DFT results

compound & space group & case & method & remark & surface energy σ [J m-2] \\
\hline
MoRuAl & I4mm & (110) surface, 8.3 Å film & r²SCAN+SOC & - & 2.55 \\
VFeSb(10-10) surface & P6$_3$/mmc, #194 & film thickness 11.3 Å & MACE-MPA-0 (machine-learned potential) & - & 0.79 \\
InAu2Sb & Pmmn & (100) surface, 6.6 Å film & r²SCAN+rVV10 & doubtful: it includes the strain energy of another functional's geometry & 0.87 \\
Ca2Zn3In & Cm & (010) surface, 4.5 Å film & HSEsol & doubtful: it includes the strain energy of another functional's geometry & 0.93 \\
Sc$_3$CuZn$_3$Si$_2$(10-10) surface & P-62m, #189 & film thickness 22.1 Å & r2SCAN & - & 1.72 \\
TiAg$_2$Cu$_3$Al$_4$(010) surface & Cm, #8 & film thickness 4.1 Å & PET-OMat-S (machine-learned potential) & - & 1.06 \\
Ba$_2$TaS$_2$Se$_2$(100) surface & I4/mmm, #139 & film thickness 4.8 Å & PET-MAD-S 1.6 (machine-learned potential) & - & 0.53 \\
Co$_3$CuAl$_2$(11-20) surface & P3m1, #156 & film thickness 6.5 Å & EAM (force field) & - & 1.68 \\